Calculated properties

| Compound | Space group | Functional | Calculated onset above band gap [eV] | Onset of direct absorption at 10 per μm [eV] | Direct absorption at 589 nm [per μm] | Efficiency of an ideal solar cell 0.5 μm thick by direct absorption [%] |
|---|---|---|---|---|---|---|
| triclinic RbNa2MnBr6 | P1 | r2SCAN+U+rVV10 shifted to the HSE06 gap | 0.11 | 1.80 | 16 | 28.6 |
| tetragonal MgZrPd2Sb2 | I-42d | r2SCAN shifted to the HSE06 gap | 0.48 | 1.22 | 40 | 11.1 |
| TaC10N2H10Cl4 | C2/m | r2SCAN+rVV10 shifted to the HSE06 gap | 0.45 | 2.43 | 0.43 | 13.3 |
| monoclinic Rb2BaUSe4 | P2/m | r2SCAN+rVV10 shifted to the HSE06 gap | 0.40 | 3.38 | 0.00 | 7.2 |